BLYP predicts that a (11-20)-oriented surface of Sc4IrCoNi2 (space group R-3m, no. 166) (t_film = 8.9 Å) has an electronic DOS in a window of about ±0.2 eV centered on the Fermi energy of 0.654 states/eV per atom.
PBEsol predicts that a (101)-oriented surface of Fe2Co4CGe2 (space group I4/mmm, no. 139) (t_film = 4.1 Å) has an electronic DOS in a window of about ±0.2 eV centered on the Fermi energy of 1.034 states/eV per atom, a spin polarization around the Fermi energy of -43.61 % and a max. atomic spin moment m_s of 2.241 μB.
HSE06 predicts that a (110)-oriented surface of Fr2NbBr6 (space group Fm-3m, no. 225) (t_film = 3.8 Å) has an electronic DOS in a window of about ±0.2 eV centered on the Fermi energy of 0.603 states/eV per atom.
PBEsol predicts that a (110)-oriented surface of Sc4TiIn5 (space group P4/mmm, no. 123) (t_film = 8.8 Å) has an electronic DOS in a window of about ±0.2 eV centered on the Fermi energy of 1.043 states/eV per atom, a spin polarization around the Fermi energy of 1.35 % and a max. atomic spin moment m_s of 0.472 μB.
PBEsol gives a (100)-oriented surface of Au3Sn4 (space group C2/m, no. 12) (t_film = 3.8 Å) an electronic DOS in a window of about ±0.2 eV centered on the Fermi energy of 0.652 states/eV per atom.
HSE06 gives SrRhZn (space group P4/nmm, no. 129) an electronic DOS in a window of about ±0.2 eV centered on the Fermi energy of 0.333 states/eV per atom.
SG4 predicts that a (110)-oriented surface of NbRuNiAl (space group F-43m, no. 216) (t_film = 8.6 Å) has an electronic DOS in a window of about ±0.2 eV centered on the Fermi energy of 0.763 states/eV per atom.
PBEsol predicts that a (100)-oriented slab of YZnGa3 (about 8 Å thick, with tin in place of the outermost gallium) (remark: doubtful) has an electronic DOS in a window of about ±0.2 eV centered on the Fermi energy of 0.428 states/eV per atom.
LDA+SOC predicts that Fe2Co (space group I4/mmm, no. 139) has an electronic DOS in a window of about ±0.2 eV centered on the Fermi energy of 0.685 states/eV per atom, a max. atomic spin moment m_s of 2.549 μB and a maximum on-site orbital magnetic moment (absolute value) of 0.076 μB.
PBEsol+D3(BJ) predicts that a (100)-oriented surface of UIrSi3 (space group I4mm, no. 107) (t_film = 8.2 Å) has an electronic DOS in a window of about ±0.2 eV centered on the Fermi energy of 1.502 states/eV per atom, a spin polarization around the Fermi energy of 75.49 % and a max. atomic spin moment m_s of 2.060 μB.
HSE06+D3(BJ) gives Zr2PS2 (space group R-3m, no. 166) an electronic DOS in a window of about ±0.2 eV centered on the Fermi energy of 0.314 states/eV per atom.
r2SCAN predicts that a (010)-oriented surface of ZrTiSi4 (space group P-1, no. 2) (t_film = 15.1 Å) has an electronic DOS in a window of about ±0.2 eV centered on the Fermi energy of 0.348 states/eV per atom.